Computed values

Calculations on interstitial H near the interface of amorphous HfO2 on monolayer MoS2 (0.4 Å into the monolayer MoS2 from interface 2, bonded to 1 O at charge +1, bonded to 1 S at charge -1) with HSE06+D3(BJ) (remark: one site in one model; a metastable level; this method missed its lab check) yield a Fermi level at the 0/-1 charge-state crossover, relative to the monolayer MoS₂ VBM of 1.73 eV, a trap depth ε(0/-1) below the monolayer MoS₂ CBM of 0.39 eV, a 0/-1 trap level above the valence band edge of amorphous HfO₂ of 2.64 eV and an energy from the 0/-1 transition level up to the amorphous HfO₂ CBM of 2.91 eV.